Simulation summary

Al substituting for one Co atom at a depth of 1.9 Å in Co/Si-terminated CoSi<sub>2</sub>(110) was studied in RPBE on rescaled rev-vdW-DF2 geometries (remark: the same calculation in rev-vdW-DF2 missed its lab check on pure metals; metastable, as the impurity lies lower away from the site), where its substitution energy of Al for Co relative to solid Al and ferromagnetic bulk Co equals 2.22 eV and its energy of the impurity at this site relative to the same kind of site 3.8 Å deep (negative means more stable here) equals -0.04 eV. An O atom (bonded to C) of intact adsorbed Mo(CO)6 on surface-hydroxylated m-HfO<sub>2</sub>(-111) (2.3 OH_t and 2.3 OH_br per nm²) (θ = 0.76 nm⁻²) was studied in PBEsol ΔSCF on r2SCAN+rVV10 geometries (remark: its lab check passed, but had no case like this; a bond of the surface opens), where its oxygen 1s ionisation energy referred to the adsorbate-free surface's vacuum level after calibration against a single measured line equals 537.97 eV and its binding energy offset of the oxygen 1s photoemission peak from the substrate's own peak equals 2.63 eV. an isolated Ru adatom on Cu(100) with 25% In in the top layer was studied in RPBE (remark: not checked against measurements; the adatom is metastable, as it's lower once it enters or rearranges the surface; it may sink or react before it hops; the added element's arrangement is assumed), where its E<sub>d</sub> (hopping, easiest direction) equals 0.594 eV and its activation energy for adatom exchange with a surface atom equals 0.136 eV. Cl on Si's site in β-MoSi2 (P6222) (in the growth that favours it most, with chemical potentials relative to the elements of -1.68 eV for Cl and -0.49 eV for Si) was studied in r2SCAN with HSE06 band edges (remark: an unsure finite-size correction; not checked against measurements), where its E<sub>form</sub> at the VBM (q = -1) equals 5.82 eV, its E<sub>form</sub> at the VBM (q = -3) equals 6.57 eV and its defect formation energy with E<sub>F</sub> halfway between the VBM and CBM equals 5.55 eV. A Cl atom (in Cl3Si; bonded to Si; one of 3 alike) of reacted SiCl4 (split into Cl3Si (on O) and Cl (on Zn)) on hydroxylated wurtzite ZnO(0001), with 5.6 bridging OH per nm² (coverage 0.92 per nm²) was studied in r2SCAN ΔSCF on r2SCAN+rVV10 geometries (remark: its lab check passed, but had no case like this; the slab has an unscreened polarization field; the slab's own field lowers the top's lines by roughly 0.2 eV against the substrate's; other products may be lower), where its chlorine 2p3/2 ionisation energy referred to the adsorbate-free surface's vacuum level after calibration against a single measured line equals 203.59 eV. Within HISS, a missing oxygen atom (v<sub>O</sub>) in InGaZnO<sub>4</sub> (IGZO) (P2/m, No. 10) (ordered-cation cell, O site, neighbours 3 In + 1 Zn, d<sub>avg</sub> = 2.12 Å, M = 1 μB (q = +1), M = 0 μB (q = 0), metastable at q = 0) (remark: one charge is never the lowest (negative U); such values missed their lab check) is found to have a vertical optical transition energy for electron ionization at q = 0 of 2.25 eV and a photon energy of vertical emission on hole capture at charge 0, if radiative of 1.79 eV. Silicon incorporated on the zirconium sublattice (Si<sub>Zr</sub>) in HfZrO<sub>4</sub> (HZO) (P-1, No. 2) (atomically ordered alloy) was studied in r2SCAN with HSE06 band edges (remark: the host's gap may be too narrow; the carriers probably lie mostly on the host's atoms), where its (-/0) CTL above the VBM equals 4.52 eV and its (-/0) CTL below the CBM equals 0.86 eV. The initial uptake of HfCl4 with no inhibitor on bare Cu(111) versus hydroxylated monoclinic HfO2(-111), with 2.3 terminal OH and 2.3 bridging OH per nm² (precursor at 10 Pa) was studied in transition-state theory on rev-vdW-DF2//r2SCAN+rVV10 (no better than guessing on published processes) (remark: this method missed its lab check on sticking probabilities; first steps on ideal surfaces, not a film's selectivity; the limits are for a further step that takes 1 s or no time; this approach missed its lab check on selectivity; uptake on crystalline HfO2 may be too high), where its lower limit of log10 of the uptake rate on Cu(111) over that on crystalline HfO2 (150 °C) equals -8.8, its lower limit of log10 of the uptake rate on Cu(111) over that on crystalline HfO2 (250 °C) equals -10.2, its lower limit of log10 of the uptake rate on Cu(111) over that on crystalline HfO2 (350 °C) equals -11.1, its upper limit of log10 of the uptake rate on Cu(111) over that on crystalline HfO2 (150 °C) equals 0.0, its upper limit of log10 of the uptake rate on Cu(111) over that on crystalline HfO2 (250 °C) equals 0.0 and its upper limit of log10 of the uptake rate on Cu(111) over that on crystalline HfO2 (350 °C) equals -0.1. Tantalum incorporated on the cerium sublattice (Ta<sub>Ce</sub>) in ceria (CeO<sub>2</sub>) (each chemical potential set to the energy per atom of the pure element) was studied in HSE (remark: a hybrid suits this metal reservoir poorly; not checked against measurements), where its defect formation energy with E<sub>F</sub> halfway between the VBM and CBM equals 1.56 eV, its most stable charge state with the Fermi level at midgap equals 1 e and its E<sub>form</sub> at the VBM (q = +1) equals -0.25 eV. Within transition-state theory on optB88-vdW//r2SCAN+rVV10, GeH4 adsorbed on amorphous Si<sub>2</sub>N<sub>2</sub>O surface terminated with 1.7 NH<sub>2</sub>, 3.4 OH and 3.4 NH groups per nm² (1.18 nm² supercell, gas pressure 10 Pa) (remark: not checked against measurements; one patch of a glass that a learned potential made; the slab has a lower form) is found to have a base-10 logarithm of the equilibrium fractional coverage of the intact adsorbate at 250 °C, without reactions of -7.7. diffusion of the Al self-interstitial in bulk RuAl was studied in r²SCAN (remark: this method missed its lab check; the defect's lowest form includes an antisite, and might come apart; a path might leave an antisite behind), where its E<sub>mig</sub> equals 0.54 eV. a threefold-coordinated Si with a dangling bond and three Si neighbours near the interface of SiO<sub>2</sub> with Si<sub>0.75</sub>Ge<sub>0.25</sub>(001) pseudomorphically strained to Si (0.8 Å into the Si0.75Ge0.25 from interface 2, total charge 0, reaction: Si-H + H2O → Si-OH + H2) was studied in HISS + transition-state theory with a kT/h prefactor (remark: one path at one site in one model; not checked against measurements), where its lg(k<sub>f</sub>/s⁻¹), ZPE-corrected, at 125 °C equals -3.6, its lg(k<sub>f</sub>/s⁻¹), ZPE-corrected, at 400 °C equals 3.4, its log10 of the ZPE-corrected reverse rate constant in s⁻¹ at 125 °C equals -6.5 and its log10 of the ZPE-corrected reverse rate constant in s⁻¹ at 400 °C equals 1.6. Within HSE06 on r2SCAN geometries, an O atom (bonded to 2 In and 1 Ga; to 3 In and 1 Ga without the defect; 3.51 Å from the defect) at interstitial H (charge -1; as a hydroxyl; nearest metals Zn at 2.3 Å, Zn at 2.4 Å, In at 2.5 Å, In at 2.7 Å and In at 3.3 Å) in In-Ga-Zn oxide (amorphous, 2:1:2 metal atomic ratio) (remark: such values missed their lab check; a learned potential made the glass; metals trap two of the electrons, and in HSE06 such forms are almost never as stable as charge +1; includes a lasting rearrangement of the glass; the sign means little, as η is near 1) is found to have a ¹⁷O quadrupole coupling C_Q (eQV_zz/h) of 4.10 MHz. the gas-phase proton-transfer reaction BBr<sub>3</sub> + HCOOH → BBr<sub>2</sub>OCHO + HBr was studied in PBE0-D3(BJ)//ωB97X-D3(BJ) (remark: the same calculation in ωB97M-V missed its lab check on activation energies; the saddle lies below the separated products), where its ΔH‡(298 K) relative to separated reactants on the singlet surface equals -20.1 kJ/mol. The reaction Ti(acac)3* + Hacac(g) → Ti(acac)4* + H* (on O) at a top Ti atom (originally bonded to 5 O) on bare r-TiO<sub>2</sub>(110) (r = rutile) (in-plane supercell area: 1.15 nm2) was studied in rev-vdW-DF2//r2SCAN+rVV10 (remark: not checked against measurements; a state may be metastable; crowded by its periodic images; sensitive to the slab's thickness), where its reaction energy for uptake of the ligand equals -0.12 eV. Within transition-state theory on PBE0-D3(BJ), the gas-phase reaction AlH2(OMe) → AlH + MeOH (remark: not checked against measurements) is found to have a log10 k∞ (s⁻¹) at 200 °C of -17.6, a log10 k∞ (s⁻¹) at 300 °C of -12.1 and a log10 k∞ (s⁻¹) at 400 °C of -8.2. Within r2SCAN+rVV10//rev-vdW-DF2, the reaction SiC* → C* + Si* on Al-terminated θ-CuAl2(001) (remark: the same calculation in rev-vdW-DF2 missed its lab check; the saddle has no imaginary mode on a rigid slab) is found to have a transition-state energy relative to the adsorbed reactant of 0.60 eV. gaseous GaH(NH3) (name: amminehydridogallium) was studied in PBE0-D3(BJ)//ωB97X-D3(BJ) (remark: not checked against measurements; the ion is at best metastable), where its anion VDE (anion is a weakly bound complex of fragments) equals 0.35 eV. Within RPBE//rev-vdW-DF2, the reaction CH2N* → CH2* + N* on Al/Rh-terminated RhAl(110) is found to have a transition-state energy relative to the adsorbed reactant of 2.20 eV. Within r2SCAN-D4//ωB97X-D3(BJ), the gas-phase dissociative ionization e⁻ + ZrClI → ZrCl + I⁺ + 2 e⁻ (remark: not checked against measurements; includes a large, rough spin-orbit shift; a ground state's spin is unsure) is found to have a thermochemical threshold at 0 K of 14.21 eV. polar orthorhombic (Pca21) HfO2 with Gd on 12.5% of the cation sites and compensating vacancies on 3.12% of the O sites ((001) film at 0% biaxial strain, one quasi-random Hf28Gd4O62 cell) was studied in HSE06 on r2SCAN+rVV10 geometries (remark: not checked against measurements; 4f levels left out), where its theoretical energy gap (counting any defect levels) equals 5.4 eV. a threefold-coordinated Ga atom with one dangling bond and three N neighbours, near the interface between Si<sub>3</sub>N<sub>4</sub> and GaN(1-100) (0.7 Å into the GaN from interface 1, total charge 0, reaction: Ga• + H2 → Ga-H + H) was studied in r²SCAN (remark: one path at one site in one model; the end was held apart, and is no minimum; not checked against measurements), where its energy of the final state with respect to the neutral dangling bond plus free H<sub>2</sub> equals 1.65 eV. Within r2SCAN+rVV10 on rescaled PBEsol geometries, the [001] step on the (110) surface of Ta (tantalum) (Im-3m, No. 229) (non-reconstructed (320) vicinal slab, 1 ML step height, 11.6 Å terrace width) (remark: such dipoles came out smaller than the few measured ones) is found to have a step dipole per period along the edge (positive values lower the work function) of 0.504 D. Within ωB97M-V//ωB97X-D3(BJ), the gas-phase dissociative electron attachment e⁻ + InH2(NEtMe) → InH2 + NEtMe⁻ (remark: not checked against measurements) is found to have a thermochemical threshold at 0 K of 2.10 eV. gas-phase ligand exchange between BCl<sub>3</sub> and SiH(CH<sub>3</sub>)<sub>3</sub> to form BHCl<sub>2</sub> and SiCl(CH<sub>3</sub>)<sub>3</sub> was studied in ωB97X-D3(BJ), where its B–H internuclear separation for the new bond in the first-listed product equals 1.19 Å, its MBO(B–H) for the new bond in the first product equals 0.98, its first product's Hirshfeld charge on boron equals 0.16 e, its newly formed Si–Cl bond distance in product 2 equals 2.08 Å, its Mayer bond order of the second product's new silicon–chlorine bond equals 1.09 and its Hirshfeld atomic charge of Si in the second reaction product equals 0.39 e. tmeda adsorbed on Co/Si-terminated CoSi(100) precovered with 15.4 Si per nm² (1.56 nm² cell, tmeda: tetramethylethylenediamine) was studied in optB88-vdW//rev-vdW-DF2 (remark: the same calculation in rev-vdW-DF2 missed its lab check on clean surfaces; the surface itself rearranges; an adsorbed state may be short-lived; the layer is metastable; the clean surface's cell may differ in width), where its shift in adsorption energy vs. the clean surface (positive if weaker) equals 0.62 eV. the gas-phase dissociative electron attachment e⁻ + GeCl(OEt) → GeCl + OEt⁻ was studied in B2GP-PLYP-D3(BJ)//ωB97X-D3(BJ) (remark: not checked against measurements), where its thermochemical threshold at 0 K equals 2.39 eV. Within scalar-relativistic MP2, a free pair of neutral yttrium and indium atoms (pair energy minus the sum of the isolated-atom energies, lowest state found) (remark: not checked against measurements) is found to have an interaction energy ΔE<sub>int</sub> at 0.9 Å of 351.9 eV, an interaction energy ΔE<sub>int</sub> at 1 Å of 223.9 eV, an interaction energy ΔE<sub>int</sub> at 1.1 Å of 147.3 eV, an interaction energy ΔE<sub>int</sub> at 1.2 Å of 99.36 eV, an interaction energy ΔE<sub>int</sub> at 1.3 Å of 67.79 eV and an interaction energy ΔE<sub>int</sub> at 1.4 Å of 46.50 eV. An In atom (neighbours O at 2.19, 2.19, 2.20, 2.21, 2.29 and 2.30 Å; nearest metal Zn at 2.85 Å; 3.41 Å from the defect) at interstitial H (charge 0; as H on metal; nearest metals Zn at 1.9 Å, Zn at 2.2 Å, Zn at 2.7 Å, Zn at 2.7 Å and Zn at 2.9 Å) in amorphous In-Zn-O with In:Zn = 1:3 was studied in r²SCAN (remark: a learned potential made the glass; this form is never the stable one in HSE06), where its s contribution to the local spin moment in the PAW sphere equals -0.002 electrons, its p spin population ρ<sub>p</sub> inside the atom's PAW sphere equals -0.001 electrons and its spin-up minus spin-down d occupation in the atom's PAW sphere equals 0.000 electrons. Within r2SCAN+rVV10, Hf in place of Al at the 180° domain wall on (21-30) in wurtzite AlN (an IDB* with a kink every 2½ cells, whose step moves those kinks, at +2% biaxial strain across the polar axis, charge +1, one defect per 82 Å² of wall) (remark: not checked against measurements) is found to have an intrinsic domain-wall motion barrier (no defect) for the same wall area of 0.835 eV. Within PBE0-D3(BJ)/SMD//B3LYP-D4, Si–O bond cleavage in Si(OSiH<sub>3</sub>)<sub>2</sub>Cl-OSiH<sub>3</sub> (a cluster model of SiO<sub>2</sub>) by HF in aqueous solution (3 additional explicit H₂O, etchant at 1 mol L⁻¹, associative reaction path) (remark: this method missed its lab check; a structure keeps a stray imaginary mode) is found to have a ΔG(IM2) relative to isolated reactants (adduct, T = 25 °C) of 45.7 kJ/mol. Within ωB97M-V//ωB97X-D3(BJ), gaseous RhMe(CO)2 (name: dicarbonyl(methyl)rhodium) (remark: not checked against measurements) is found to have an ionisation energy (vertical) of 8.35 eV, an adiabatic ionization energy of 7.69 eV, an EA_vert of 0.83 eV, an electron affinity E(optimized neutral) − E(optimized anion) of 1.22 eV and a first VDE of the corresponding monoanion of 1.68 eV.